- Sr2NiBiN [P4/mmm]: DFT-r2SCAN average volume per atom 23.5 Å^3/atom
- SnGa14Mg [Amm2]: DFT-r2SCAN average volume per atom 19.3 Å^3/atom
- Sc2Mn3Al [C2]: DFT-r2SCAN average volume per atom 17.6 Å^3/atom
- Mn3C2 [R-3c]: DFT-r2SCAN average volume per atom 9.5 Å^3/atom